Simulation summary

| Formula | Space group | Case | Functional | Remark | V/N [Å^3/atom] |
|---|---|---|---|---|---|
| ordered Ge0.5Si0.5 | I4/mmm | - | TM | - | 17 |
| Sc3MgO | Pm-3m | - | HSE06 | - | 18 |
| BeHgMnSe3 | Imm2 | - | r2SCAN | not the ground state | 24 |
| erbium oxide fluoride (ErOF) | R-3m | - | MACE-MPA-0+D3(BJ) (machine-learned potential) | - | 13 |
| BaSrZr2O6 | Imm2 | - | PBEsol | - | 14 |
| Ge5C | P-6m2 | - | r2SCAN+SOC | - | 19 |
| Rb2TiCl4Br2 | I4/mmm | +2.4% biaxial strain parallel to (001) | r2SCAN | - | 30 |
| ZnCd2HgS3Se | Pm | - | MACE-MPA-0 (machine-learned potential) | - | 26 |
| ordered Mg0.75Zn0.25O | Pmmm | -1% axial strain in the [010] direction | r2SCAN | - | 9 |
| Ca2CoPt3 | C2/m | - | r2SCAN | - | 18 |
| RbLi2AsBr6 | R-3 | - | r2SCAN+SOC | - | 33 |
| LaSbS2F2 | Pmn21 | - | LDA | - | 18 |
| Zr2WTa3 | R-3m | - | HSE06 | - | 20 |
| CaAuCuSi2 | I-4m2 | - | SCAN | - | 17 |
| Ti2Ru4AgAl3 | P4mm | - | PBEsol | - | 14 |
| Cs2CoS2F | P-3m1 | +2.25% axial strain in the [0001] direction | ωB97X | - | 23 |